DFT results

vacant Si site near the interface of SiO2 on 4H-SiC(1-100), in 4H-SiC, 5.6 Å from interface 2, site coordinated by 4 C by HSE06 (remark: one site in one model; this method missed its lab check) -> effective U for charge state -2 0.36 eV, effective U for charge state -3 0.51 eV